Simulation summary

| crystal | case | method | remark | adsorption energy relative to that on the clean surface (positive = destabilized) [eV] |
|---|---|---|---|---|
| AlCl3 adsorbed on Al/Ni-terminated NiAl(110) precovered with 3.0 ethylcyclopentadienyl groups per square nanometre | 1.64 nm² cell | optB88-vdW//rev-vdW-DF2 | the same calculation in rev-vdW-DF2 missed its lab check on clean surfaces; the clean surface's cell may differ in width; it binds differently on the clean surface | 0.26 |